First-principles data

When C₂₆H₁₈Cl₂N₂Pd [P1̄] is calculated with r2SCAN+rVV10 shifted to the HSE06 gap, the refractive index at 589 nm in a direction 37° from the a axis is 1.69, the principal refractive index at 589 nm (25° from b) is 2.19 and the RI at 589 nm (32° from the c axis) is 2.49.